Computed values

HSE03 predicts that monoclinic MgV2O6 (magnesium metavanadate) (C2/m, No. 12) (under 2 GPa) has a calculated band gap E_g of 3.61 eV.
DFT-PBE predicts that rhombohedral MgSnO3 (magnesium metastannate) (R3c, No. 161) (-1% [0001] uniaxial strain) has a volume per atom of 11.7 Å3/atom.
DFT-HSE06 predicts that a nanosheet of Bi2SnTe4 has an ionization potential (IP) of 5.31 eV.
DFT-r2SCAN predicts that SnO2 (Pbcn) (on the lattice of TiO2) (remark: without LO-TO splitting) has a highest phonon wavenumber at q = 0 (without LO–TO splitting) of 903 cm⁻¹. When unstrained SnO2 (rutile, P42/mnm) is measured, the highest zone-centre phonon is 776 cm⁻¹ (single crystal, B2g, Raman).
DFT-PBE predicts that tetragonal AlGa3P4 (P-4m2, No. 115) has a theoretical density of 3.583 g/cc, a mean NN distance of 2.382 Å, a unit-cell parameter a of 3.896 Å, a cell parameter along the c axis of 10.99 Å and a mean distance d_avg of the 4 nearest atoms from the P site of 2.384 Å.
DFT-PBE gives orthorhombic SiSn (I212121, No. 24) an enthalpy of formation of 0.13 eV per atom.
DFT-PBEsol predicts that tetragonal O4Sn3Zn (P4mm, No. 99) (remark: doubtful: it includes the strain energy of another functional's geometry) has an enthalpy of formation of -1.24 eV per atom.
MACE-MPA-0 (machine-learned potential) predicts that cubic GaMg4Re (F-43m, No. 216) (remark: without LO-TO splitting) has a highest phonon wavenumber at q = 0 (without LO–TO splitting) of 495 cm⁻¹.
DFT-r2SCAN gives zinc-blende GeSi (under 4 GPa) a calculated band gap E_g of 0.71 eV. As measured, Si0.5Ge0.5 (alloy, amorphous) has an optical gap of 1.45 eV (film, hydrogenated a-Si,Ge:H, about 50 at.% Ge, glow discharge, Tauc plot).
MS2 predicts that B2 AlSc (Pm-3m, No. 221) has a C44 of 104.3 GPa, a free-carrier plasma energy averaged over all directions of 3.581 eV, a direction-averaged resistivity scaling figure of merit (ρ_0λ) of 20.57 10⁻¹⁶ Ω m² and a ν (Hill average) of 0.254.
DFT-r2SCAN gives tetragonal FeMnPd6 (P4/mmm, No. 123) a net spin moment of 1.18 μB per atom.
GFN1-xTB (tight binding) gives rhombohedral C5Ti8 (R-3m, No. 166) (under 4 GPa) a volume per atom of 11.6 Å3/atom.
PBE+D3 gives rhombohedral Sb2Se2Te (R3m, No. 160) (biaxial ε_∥ = -2%, (0001) plane) a strain energy of 6.248 meV/atom and an average in-plane stress (tensile positive) of -1.760 GPa.
GW (G0W0 from PBE) gives rhombohedral In2SeTe (R3m, No. 160) a calculated band gap E_g of 0.15 eV.
MACE-MPA-0 (machine-learned potential) predicts that rhombohedral Co2Cu3 (R-3m, No. 166) has a C44 of 57.18 GPa, a ν (Hill average) of 0.306, a polycrystalline longitudinal sound velocity of 5.304 km s⁻¹, a shear sound speed (polycrystalline) of 2.804 km s⁻¹ and a θ_D from elastic constants of 413.4 K.
SCAN predicts that a nanosheet of GaTe (gallium monotelluride) has a CBM depth below vacuum of 3.73 eV.